DFT results

formula; case; theory; remark; result
bilayer of PtSSe (S-Pt-Se from the bottom) on PtSe2 in AbC BaC stacking; stacking sequence read from the bottom up, capital letters denote anions, lattice-matched by strain; r2SCAN+rVV10; not checked against measurements; "energy of the top of the valence band measured from the vacuum level on the upper side, at 0.24 of the distance from Γ to K -5.122 eV; layer-projected weight of the valence band maximum (VBM) on layer 1 from the bottom 59 %; layer-projected weight of the valence band maximum (VBM) on layer 2 from the bottom 41 %; conduction band minimum (CBM) relative to the top-side vacuum level, at 0.50 of the way from Γ to M -4.292 eV; fraction of the CBM state localized on layer 1 from the bottom 29 %; fraction of the CBM state localized on layer 2 from the bottom 71 %"
bilayer of H-WSeTe (Te-W-Se from the bottom) on H-WSeTe (Se-W-Te from the bottom) in AbA BcB stacking; stacking written from the bottom layer up, anion sites capitalized; HSE06 on r2SCAN+rVV10 geometries; not checked against measurements; "VBM energy at K with the top-side vacuum level set to zero -5.663 eV; layer-projected weight of the valence band maximum (VBM) on layer 1 from the bottom 1 %; layer-projected weight of the valence band maximum (VBM) on layer 2 from the bottom 99 %; conduction band edge Ec at 0.58 of the Γ–K distance from the zone center, relative to the vacuum level on the upper side -3.926 eV; fraction of the CBM state localized on layer 1 from the bottom 58 %; fraction of the CBM state localized on layer 2 from the bottom 42 %"
bilayer of MoSiGeN4 (N-Ge-N-Mo-N-Si-N from the bottom) on MoSiGeN4 (N-Si-N-Mo-N-Ge-N from the bottom) in AbBcBbA BaAcAaB stacking; stacking written from the bottom layer up, anion sites capitalized; rev-vdW-DF2; not checked against measurements; "valence band maximum with respect to the top-surface vacuum level -5.287 eV; vacuum-aligned CBM (top-side vacuum reference) -4.061 eV"
monolayer α-In2Se3-type In2SSe2 whose planes run S, In, Se, In, Se from the bottom; polarization-flipped form with the fourfold metal on top, at the lattice of the polar form with the fourfold metal at the bottom; DFT-PBEsol; not checked against measurements; "valence band maximum with respect to the top-surface vacuum level -5.208 eV; vacuum-aligned CBM (top-side vacuum reference) -4.206 eV"
a bilayer of boron phosphide on WSSe (S-W-Se from the bottom) in AbA Ba stacking; sites lettered from the bottom, anions in capitals, strained to a common lattice; rev-vdW-DF2; not checked against measurements; "valence band maximum with respect to the top-surface vacuum level -5.218 eV; vacuum-aligned CBM (top-side vacuum reference) -4.385 eV"
1L MgCl2 on 1L HfS2 in parallel orientation with AbC BcA registry; stacking sequence read from the bottom up, capital letters denote anions, lattice-matched by strain; r2SCAN+rVV10; not checked against measurements; "zone-center VBM energy with the top-side vacuum level set to zero -6.653 eV; layer-projected weight of the valence band maximum (VBM) on layer 1 from the bottom 100 %; layer-projected weight of the valence band maximum (VBM) on layer 2 from the bottom 0.00 %; M-valley conduction band edge Ec relative to the vacuum level on the upper side -5.060 eV; fraction of the CBM state localized on layer 1 from the bottom 100 %; fraction of the CBM state localized on layer 2 from the bottom 0.00 %"
MoSe2, 5 layers, stacked AbA BcB CaC BcB CaC; stacking written from the bottom layer up, anion sites capitalized; rev-vdW-DF2; not checked against measurements; "valence band maximum with respect to the top-surface vacuum level -5.253 eV; vacuum-aligned CBM (top-side vacuum reference) -4.348 eV"
heterostructure of monolayer WSe2 on polar monolayer CuBiP2Se6; 2×2 on 1×1 supercell, polar layer strained to match, polarization pointing away from WSe2, which sits on the Cu-free side; r2SCAN+rVV10; not checked against measurements; "VBM w.r.t. upper vacuum, at K (folded supercell zone) -5.349 eV; layer-projected weight of the valence band maximum (VBM) on layer 1 from the bottom 0.00 %; layer-projected weight of the valence band maximum (VBM) on layer 2 from the bottom 100 %; E_CBM − E_vac (top-side vacuum, Γ of the supercell BZ) -4.353 eV; fraction of the CBM state localized on layer 1 from the bottom 98 %; fraction of the CBM state localized on layer 2 from the bottom 2 %"
AbbA CaB-stacked PtSSe/GaS heterobilayer with PtSSe on top, ordered S-Pt-Se from the bottom; stacking sequence read from the bottom up, capital letters denote anions, lattice-matched by strain; rev-vdW-DF2; not checked against measurements; "valence band maximum with respect to the top-surface vacuum level -5.399 eV; vacuum-aligned CBM (top-side vacuum reference) -4.291 eV"
monolayer boron phosphide on a polar monolayer of α-In2Se3-type Ga2S3; 2×2 on √3×√3 cells, rotated by 30°, the polar layer strained to fit, the polar layer's dipole towards boron phosphide, which lies on its fourfold side; r2SCAN+rVV10; not checked against measurements; "VBM w.r.t. upper vacuum, at K (folded supercell zone) -5.317 eV; layer-projected weight of the valence band maximum (VBM) on layer 1 from the bottom 2 %; layer-projected weight of the valence band maximum (VBM) on layer 2 from the bottom 98 %; conduction band minimum relative to the vacuum above (at K in the supercell's folded zone) -4.240 eV; fraction of the CBM state localized on layer 1 from the bottom 2 %; fraction of the CBM state localized on layer 2 from the bottom 98 %"
6-layer stack of BN in Ab Bc Ab Bc Ca Bc stacking; stacking written from the bottom layer up, anion sites capitalized; HSE06 on r2SCAN+rVV10 geometries; not checked against measurements; "VBM energy at K with the top-side vacuum level set to zero -6.504 eV; layer-projected weight of the valence band maximum (VBM) on layer 1 from the bottom 98 %; layer-projected weight of the valence band maximum (VBM) on layer 2 from the bottom 0.00 %; layer-projected weight of the valence band maximum (VBM) on layer 3 from the bottom 2 %; layer-projected weight of the valence band maximum (VBM) on layer 4 from the bottom 0.00 %; layer-projected weight of the valence band maximum (VBM) on layer 5 from the bottom 0.00 %"
monolayer of NbOI2-type NbOClI (Cl and I on alternate bridges, with the metals paired across Cl); relaxed from a polar initial structure; r2SCAN+rVV10; not checked against measurements; "valence band maximum relative to the vacuum above (at X) -6.041 eV; CBM energy at the Y point referenced to the top-surface vacuum level -5.015 eV"
bilayer of WSiGeN4 (N-Si-N-W-N-Ge-N from the bottom) in AbBcBbA BaAcAaB stacking; stacking written from the bottom layer up, anion sites capitalized; rev-vdW-DF2; not checked against measurements; "valence band maximum with respect to the top-surface vacuum level -5.713 eV; vacuum-aligned CBM (top-side vacuum reference) -4.623 eV"
α-In2Se3-type monolayer Al2SSe2 (Se-Al-S-Al-Se, bottom to top); relaxed from a polar start, tetrahedral metal below and octahedral metal above; r2SCAN+rVV10; not checked against measurements; "zone-center VBM energy with the top-side vacuum level set to zero -6.855 eV; M-valley conduction band edge Ec relative to the vacuum level on the upper side -4.807 eV"
bilayer of GaSe-type GaInTe2 (Te-In-Ga-Te from the bottom) on GaSe-type GaInTe2 (Te-Ga-In-Te from the bottom) in AbbA BccB stacking; stacking written from the bottom layer up, anion sites capitalized; r2SCAN+rVV10; not checked against measurements; "energy of the top of the valence band measured from the vacuum level on the upper side, at 0.15 of the distance from Γ to K -5.205 eV; layer-projected weight of the valence band maximum (VBM) on layer 1 from the bottom 48 %; layer-projected weight of the valence band maximum (VBM) on layer 2 from the bottom 52 %; M-valley conduction band edge Ec relative to the vacuum level on the upper side -3.936 eV; fraction of the CBM state localized on layer 1 from the bottom 63 %; fraction of the CBM state localized on layer 2 from the bottom 37 %"
a bilayer of GaSe-type GaInS2 (S-Ga-In-S from the bottom) on GaSe in AbbA BaaB stacking; sites lettered from the bottom, anions in capitals, strained to a common lattice; r2SCAN+rVV10; not checked against measurements; "energy of the top of the valence band measured from the vacuum level on the upper side, at 0.14 of the distance from Γ to K -6.308 eV; layer-projected weight of the valence band maximum (VBM) on layer 1 from the bottom 70 %; layer-projected weight of the valence band maximum (VBM) on layer 2 from the bottom 30 %; conduction band edge at Γ with respect to the vacuum level above the slab -4.481 eV; fraction of the CBM state localized on layer 1 from the bottom 9 %; fraction of the CBM state localized on layer 2 from the bottom 91 %"
an NbOI2-type monolayer of NbOI2; at +4% strain along the halogen-bridged axis with the other axis held, relaxed from a polar start; r2SCAN+rVV10; not checked against measurements; "valence band maximum relative to the vacuum above (at X) -5.487 eV; conduction band edge at Γ with respect to the vacuum level above the slab -4.500 eV"
monolayer AlS (GaSe type) on monolayer HfS2, parallel-stacked, AbC BccB; stacking sequence read from the bottom up, capital letters denote anions, lattice-matched by strain; rev-vdW-DF2; not checked against measurements; "valence band maximum with respect to the top-surface vacuum level -6.309 eV; vacuum-aligned CBM (top-side vacuum reference) -5.352 eV"
a bilayer of α-In2Se3-type In2Te3 (fourfold side up) on α-In2Se3-type In2Te3 (fourfold side down) in AbBcA BcAaB stacking; sites lettered from the bottom, anions in capitals; DFT (LDA); "not checked against measurements; a layer's own planes slip at some shifts, so it may keep its form only by symmetry"; "valence band maximum with respect to the top-surface vacuum level -4.541 eV; vacuum-aligned CBM (top-side vacuum reference) -4.222 eV"
antiparallel bilayer of GaSe-type AlSe on GaSe in AbbA CbbC stacking; stacking sequence read from the bottom up, capital letters denote anions, lattice-matched by strain; r2SCAN+rVV10; not checked against measurements; "energy of the top of the valence band measured from the vacuum level on the upper side, at 0.18 of the distance from Γ to K -5.748 eV; layer-projected weight of the valence band maximum (VBM) on layer 1 from the bottom 60 %; layer-projected weight of the valence band maximum (VBM) on layer 2 from the bottom 40 %; M-valley conduction band edge Ec relative to the vacuum level on the upper side -3.853 eV; fraction of the CBM state localized on layer 1 from the bottom 17 %; fraction of the CBM state localized on layer 2 from the bottom 83 %"
bilayer of SnSSe (S-Sn-Se from the bottom) on SnS2 in AbC BaC stacking; stacking sequence read from the bottom up, capital letters denote anions, lattice-matched by strain; optB86b-vdW; not checked against measurements; "valence band maximum with respect to the top-surface vacuum level -5.990 eV; vacuum-aligned CBM (top-side vacuum reference) -5.220 eV"
bilayer of GaSe-type GaInSe2 (Se-In-Ga-Se from the bottom) on SnSe2 in AbC AbbA stacking; stacking sequence read from the bottom up, capital letters denote anions, lattice-matched by strain; HSE06 on r2SCAN+rVV10 geometries; not checked against measurements; "energy of the top of the valence band measured from the vacuum level on the upper side, at 0.25 of the distance from Γ to K -6.146 eV; layer-projected weight of the valence band maximum (VBM) on layer 1 from the bottom 24 %; layer-projected weight of the valence band maximum (VBM) on layer 2 from the bottom 76 %; M-valley conduction band edge Ec relative to the vacuum level on the upper side -4.804 eV; fraction of the CBM state localized on layer 1 from the bottom 97 %; fraction of the CBM state localized on layer 2 from the bottom 3 %"
single GaSe-type AlS layer on a single PtS2 layer in antiparallel orientation and AbC BaaB registry; stacking sequence read from the bottom up, capital letters denote anions, lattice-matched by strain; optB86b-vdW; not checked against measurements; "valence band maximum with respect to the top-surface vacuum level -6.072 eV; vacuum-aligned CBM (top-side vacuum reference) -4.575 eV"